Calculated properties

According to DFT-HSE06, CaNdAlO4 (No. 63) (remark: 4f levels left out) has a calculated band gap of 4.69 eV.

At the Boltzmann equation in r²SCAN, with Se's mass set to 127.6 level, chalcopyrite CuAlSe2 (temperature: 300, mass of: Se, mass: 127.6) shows a mean lattice thermal conductivity at 300 K by the Boltzmann equation in r2SCAN, with one element's mass changed of 7.36 W/(m K), a lattice thermal conductivity in its best direction at 300 K by the Boltzmann equation in r2SCAN, with one element's mass changed of 7.61 W/(m K), a lattice thermal conductivity in its worst direction at 300 K by the Boltzmann equation in r2SCAN, with one element's mass changed of 7.23 W/(m K), a ratio of the best direction's lattice thermal conductivity to the worst's at 300 K by the Boltzmann equation in r2SCAN, with one element's mass changed of 1.05, a mean lattice thermal conductivity with one isotope of each element at 300 K by the Boltzmann equation in r2SCAN, with one element's mass changed of 7.48 W/(m K) and a mean width of the phonons, as a share of their frequency, at 300 K by the Boltzmann equation in r2SCAN, with one element's mass changed of 1.34 %.

According to phonons alone in PBEsol, with the spins held in order, at 300 K, MnCo3Ga4 (No. 123) has a phonon-limited mean free path of electrons at 300 K of 21.8 nm and a phonon-limited resistivity at 300 K of 10.95 μΩ cm.

At the DFT-r2SCAN level, LiGdS2 (No. 166) shows a volume of 20.9 Å³/atom.

At the DFT-HSE06 level, Zn3BeSe4 (No. 160) shows a calculated band gap of 2.83 eV.

According to DFT-r2SCAN, hexagonal Co2Ge (No. 194) has a largest atomic moment of 1.58 μB, a magnetisation of 0.00 T, a size of the spin polarisation at Fermi level of 0.00 % and a lead of parallel spins over the best other order of -40 meV per magnetic atom.

At the DFT-r2SCAN level, the (11-26) surface of Mg2ScSbO6 (R3) shows a surface energy of 1.76 J/m2.

According to DFT-r2SCAN, LaMn2P2 (No. 139) has a largest atomic moment of 3.48 μB, a magnetisation of 0.00 T, a size of the spin polarisation at Fermi level of 0.00 % and a lead of parallel spins over the best other order of -202 meV per magnetic atom.

According to DFT-r2SCAN, the (010) surface of Ag2HgSiSeS3 (Pc) has an ionization energy of 5.83 eV.

In the lab, Al3BC3 (phase not stated) shows a density of 2.58 g/cm³ (ceramic). At the DFT-r2SCAN level, Al3BC3 (P63/mmc) shows a density of 2.67 g/cm³, an energy above competing phases of 6 meV/atom and a cohesive energy of 5.90 eV/atom.

At the DFT-r2SCAN level, kesterite Ag2ZnSnTe4 shows a lattice thermal conductivity along a at 300 K by the Boltzmann equation in r2SCAN of 1.70 W/(m K), a lattice thermal conductivity along b at 300 K by the Boltzmann equation in r2SCAN of 1.70 W/(m K), a lattice thermal conductivity along c at 300 K by the Boltzmann equation in r2SCAN of 1.66 W/(m K), a free path beyond which half of the heat is carried at 300 K by the Boltzmann equation in r2SCAN of 109.8 nm, a mean lattice thermal conductivity with one isotope of each element at 300 K by the Boltzmann equation in r2SCAN of 1.69 W/(m K) and a share of the heat-carrying phonons' scattering that is by four-phonon collisions at 300 K by the Boltzmann equation in r2SCAN of 26.1 %.

At the DFT-r2SCAN level, a (0001)-oriented surface of Zr5Pb3 (No. 193) shows a surface energy of 1.36 J/m2.

At the DFT-HSE06 level, Ga5P3Se3 (No. 25) (carriers: holes) shows a hole mass in HSE06, in the lightest direction of 0.28 mₑ, an assured density-of-states mass of the holes in HSE06 of 1.53 mₑ, a complexity factor of the holes in HSE06 of 3.3, an assured complexity factor of the holes in HSE06 of 3.3 and a least vertical distance from the holes' band to the next, near its edge, in HSE06 of 0.74 eV.

At the r²SCAN+U level, SrZnCo(PO4)2 (P-1) shows a formation energy of -2.51 eV/atom.

According to DFT-r2SCAN, BaPd2P2 (No. 139) has a formation energy of -0.82 eV/atom.

At the PBEsol, with HSE06's band energies level, ordered Mg0.5Zn0.5S (No. 33) (carriers: electrons) shows an electron mobility from full matrix elements, along the best axis of 280 cm²/(V s), a weighted electron mobility, the mobility times the density-of-states mass to the power 3/2 of 33 cm²/(V s), a momentum relaxation time of electrons of 40 fs, a size of the Seebeck coefficient with 10¹⁸ electrons per cm³, by that model of 270 μV/K, an acoustic phonons' share of the electrons' resistance, to the nearest 5% of 10 % and an electrons' density-of-states mass on HSE06's bands of 0.24 mₑ.

According to Boltzmann equation in r²SCAN, Li4GeO4 (No. 63) has a share of the lattice thermal conductivity that is tunnelling between modes at 300 K by the Boltzmann equation in r2SCAN of 5.98 %, a ratio of the best direction's lattice thermal conductivity to the worst's at 300 K by the Boltzmann equation in r2SCAN of 1.39, a lattice thermal conductivity in its worst direction at 300 K by the Boltzmann equation in r2SCAN of 8.91 W/(m K), a mean width of the phonons, as a share of their frequency, at 300 K by the Boltzmann equation in r2SCAN of 2.01 % and a mean lattice thermal conductivity in r2SCAN at 300 K of 10.42 W/(m K).

At the DFT-HSE06 level, monoclinic Ba2TiO4 shows a calculated least direct gap of 5.87 eV.

At the DFT-HSE06 level, Ga2SiTe (No. 122) shows a calculated least direct gap of 1.57 eV and a calculated band gap with spin-orbit coupling of 1.29 eV.

At the DFT-r2SCAN level, a (021)-oriented surface of Li2BaMg10 (No. 69) shows a surface energy of 0.71 J/m2.

At the DFT-r2SCAN level, ordered Mg2In2.5Al0.5 (No. 83) shows a density of 5.15 g/cm³, an energy above competing phases of 47 meV/atom, a cohesive energy of 2.31 eV/atom and a states at Fermi level of 0.38 per eV per atom.

At the DFT-r2SCAN level, Li2SrBi2 (No. 129) shows a shear modulus of 17 GPa and a Young's modulus of 44 GPa.

At the Boltzmann equation in r²SCAN+rVV10 level, BaCuCl3 (P21/c) shows a mean width of the phonons, as a share of their frequency, at 300 K by the Boltzmann equation in r2SCAN of 9.70 %.

At the DFT-r2SCAN level, Hf2ZrC2 (No. 12) shows a formation energy of -0.92 eV/atom.

At the DD-RSH-CAM with spin-orbit coupling level, YMoN3 (C2/c) shows a calculated excess of the least direct gap over the band gap by DD-RSH-CAM of 0.22 eV.

According to r²SCAN+rVV10, ZrSnTe4 (Cmc21) has a lattice thermal conductivity along c at 300 K by the Boltzmann equation in r2SCAN of 2.00 W/(m K), a free path beyond which half of the heat is carried at 300 K by the Boltzmann equation in r2SCAN of 45.8 nm and a share of the heat-carrying phonons' scattering that is by four-phonon collisions at 300 K by the Boltzmann equation in r2SCAN of 5.4 %.

At the r²SCAN+U level, BaCu4TiO(PO4)4 (No. 90) shows a formation energy of -2.28 eV/atom.

At the HSE06 with spin-orbit coupling level, K2Ga(CO3)(PO4) (No. 11) shows an excess of the least direct gap over the band gap by HSE06 with spin-orbit coupling of 0.00 eV and a narrowing of HSE06's band gap by spin-orbit coupling of 0.00 eV.

According to DFT-r2SCAN, the (131) surface of TiNb2C2 (C2/c) has a surface energy of 2.14 J/m2.

At the strained cells' stresses (r²SCAN) level, γ-LiBO2 shows a longitudinal modulus, as AMSET was given it of 333 GPa.

At the DD-RSH-CAM level, K3AlF6 (Fm-3m) shows a calculated excess of the least direct gap over the band gap by DD-RSH-CAM of 0.00 eV.

According to r²SCANh, β-Ga2Se3 (Cc) (remark: without LO-TO splitting) has a highest zone-center phonon frequency of 288 cm-1.